| Formula | Space group | System | Functional | Result | experimental value |
|---|---|---|---|---|---|
| AlAg3O4 | P-43n | - | r²SCAN | E_form -1.0 eV/atom | - |
| UPtIn | P63/mmc | - | GGA-PBE | net magnetic moment μ 0.9 μ_B/atom | UPtIn (Fe2P type, P-62m): saturation moment per atom = 0.0833 μB (polycrystal, 4.2 K, spontaneous moment) |
| Sr2BN2Cl | Pnma | gap: G0W0, wavelength: 589, thickness: 500 | r²SCAN+rVV10 | computed Kane energy at the minimum direct band gap 0.00 eV | - |
| CrCdTlF5 | Pmmm | - | r²SCAN+U | largest local moment 2.93 μB; μ_0M_s 0.00 T; energy of the lowest non-ferromagnetic order relative to the ferromagnetic state -24.1 meV per magnetic atom | - |
| Fe3Ca2As4 | Ibam | - | r²SCAN | mass per unit volume 5.19 g/cc; atomisation energy per atom 3.90 eV/atom; density of states at the Fermi energy 0.22 per eV per atom | - |
| MnKF4 | I-4 | - | GGA-PBE | mass per unit volume 2.72 g/cc; atomisation energy per atom 4.19 eV/atom | - |
| CsNaCu6S4 | P-1 | - | r²SCAN | computed E_gap 0.9 eV | - |
| LuCo2GeSi | P4/nmm | - | r²SCAN | mass per unit volume 9.05 g/cc; atomisation energy per atom 5.09 eV/atom; density of states at the Fermi energy 0.43 per eV per atom | - |
| Be9Ni | R3m | - | r²SCAN | largest local moment 0.29 μB; μ_0M_s 0.00 T; magnitude of the spin polarization at the Fermi level 0.0 %; energy of the lowest non-ferromagnetic order relative to the ferromagnetic state -1 meV per magnetic atom | - |
| Ir6Ta7B7 | P-6 | - | GGA-PBE | mass per unit volume 16.57 g/cc; energy relative to competing phases 71 meV atom⁻¹; atomisation energy per atom 7.90 eV/atom; density of states at the Fermi energy 0.46 per eV per atom | - |
| CsNiWCl6 | P-6m2 | - | r²SCAN+U+rVV10 | volume per atom 30 Å³ per atom | - |
| HgB2C8N8 | P-3m1 | - | r²SCAN+rVV10 | volume per atom 16 Å³ per atom | - |
| BiLuSeS2 | R3m | - | optB86b-vdW | mass per unit volume 6.85 g/cc; energy relative to competing phases 47 meV atom⁻¹ | - |
| MnCaP2 | I-42d | - | GGA-PBE | computed E_gap 0.0 eV | - |
| YLuBr6 | Amm2 | - | HSE06 | computed smallest direct band-gap energy E_g,dir 3.97 eV | - |
| FeCuBaS3 | C222_1 | - | r²SCAN | computed E_gap 1.2 eV | - |
| Pb3SrF8 | Pm | - | PBE0 | net magnetic moment μ 0.0 μ_B/atom | - |
| Rb2NiCl6 | P-3m1 | - | r²SCAN+rVV10 | net magnetic moment μ 0.0 μ_B/atom | - |
| MnKCl3 | Imma | - | r²SCAN+U | mass per unit volume 2.09 g/cc | MnKCl3 (tetragonal perovskite): density = 2.67 g/cm³ (flotation in toluene) |
| LiBO | Pnma | - | GGA-PBE | shear elastic modulus 110 GPa; Young modulus 266 GPa | - |
| CrFeO4 | Cmmm | - | r²SCAN+U | mass per unit volume 4.86 g/cc; energy relative to competing phases 115 meV atom⁻¹; density of states at the Fermi energy 0.07 per eV per atom | - |
| NSe2Br3 | P2_1/m | - | r²SCAN+D4 | E_form 0.2 eV/atom | - |
| MnLa2As2Te | Pmmn | - | r²SCAN | E_form -1.4 eV/atom | - |
| Cd5LaSb4 | P-3m1 | - | r²SCAN | mass per unit volume 6.76 g/cc; energy relative to competing phases 41 meV atom⁻¹; atomisation energy per atom 2.29 eV/atom; density of states at the Fermi energy 0.25 per eV per atom | - |